First-principles data

BaLaInHfO6 (space group Pc), interstitial H by r2SCAN meta-GGA -> binding energy of one added H atom -2.58 eV, volume that one added H atom takes up 3.1 Å³, change of the cell's net moment with one H atom added 1 μB
Na2Ba9Sn3O4 (space group Cmmm) by r²SCAN+rVV10 -> bulk modulus 39 GPa
jadeite (NaAlSi2O6) (space group C2/c), (100) slab by r2SCAN meta-GGA -> surface energy 1.11 J/m2
Hg11O4I2BrCl (space group P1) by HSE06 hybrid DFT -> calculated least direct gap 2.21 eV, calculated band gap with spin-orbit coupling 1.98 eV
Ba3ZnO4 (space group P4/mmm) by r2SCAN meta-GGA -> volume 18.9 Å³/atom
Er2NiRhSb2 (space group P-4m2), (100) surface, no spin by r²SCAN+rVV10 -> surface energy 1.50 J/m2
BaNd2Co2Si2 (space group I4/mmm) by r²SCAN+rVV10, with faces that a learned potential relaxed and DFT didn't -> formation energy of a 5 nm particle, from slabs that a learned potential relaxed and DFT didn't -0.333 eV per atom
BaSc8Zr31 (space group P-6m2) by r2SCAN meta-GGA -> formation energy 0.06 eV/atom
K3SrCaY3Mn4O16 (space group P21/m) by a learned potential, on slabs that it relaxed and DFT didn't -> mean surface energy of the equilibrium shape, from slabs that a learned potential relaxed and DFT didn't 0.67 J/m², share of the equilibrium shape on its main form of face, from slabs that a learned potential relaxed and DFT didn't 63 %, flatness of the equilibrium shape, from slabs that a learned potential relaxed and DFT didn't 3, elongation of the equilibrium shape, from slabs that a learned potential relaxed and DFT didn't 1.01, sphericity of the equilibrium shape, from slabs that a learned potential relaxed and DFT didn't 0.72
(10-1)-oriented Gd4NiHf2O12 surface (space group P1) by r2SCAN meta-GGA -> adsorption energy of H on an anion -2.45 eV
MgV2Si4O10(OH)F (space group P1) by r²SCAN+U -> calculated least direct gap 2.65 eV
ZrCoSi (space group P-62m), H in an interstitial position by DFT (PBEsol) -> binding energy of one added H atom 0.22 eV, volume that one added H atom takes up 2.0 Å³, change of the cell's net moment with one H atom added 0.21 μB
Ba3Sc2O6 (space group I4/mmm) by DD-r²SCANH with spin-orbit coupling -> calculated band gap 4.33 eV
FeNi24Ga7 (space group Pm-3m) by r2SCAN meta-GGA -> volume 11.1 Å³/atom
(001)-oriented Pt10As3Te17 surface (space group P-1) by r2SCAN meta-GGA (remark: on the As3Te7 side of (001), next to As) -> barrier to splitting gaseous H2S in r2SCAN 0.27 eV, barrier to splitting adsorbed H2S in r2SCAN 0.41 eV, transition-state energy for splitting H2S in r2SCAN 0.27 eV, energy of H2S's fragments side by side in r2SCAN -0.51 eV
Hf2InB2 (space group P-6m2) by r2SCAN meta-GGA -> shear modulus 118 GPa, Young's modulus 283 GPa